Simulation summary

1. ZrNbC (P3m1), 3 + 3 superlattice: PET-OMat-S (machine-learned potential) formation energy -0.54 eV/atom
2. Mo1 Nb1 W6 (Pmmm), 1 + 1 superlattice: MS0 (remark: doubtful: it includes the strain energy of another functional's geometry) formation energy -0.04 eV/atom
3. 2H β-CuCNS: r2SCAN meta-GGA formation energy 0.08 eV/atom
4. ordered Cs0.5Rb0.5ZnSb (P-3m1): DFT (PBEsol) formation energy -0.36 eV/atom
5. Cd1 Pd2 W1 (R-3m): DFT (PBEsol) formation energy -0.06 eV/atom
6. Pb1 Pt6 Sn1 (Fm-3m), 1 + 1 superlattice: r2SCAN meta-GGA formation energy -0.25 eV/atom
7. Bi1 Ca1 Cu1 (F-43m): DFT (PBEsol) formation energy -0.49 eV/atom
8. Ba1 S3 (Aea2): DFT (PBEsol) formation energy -1.11 eV/atom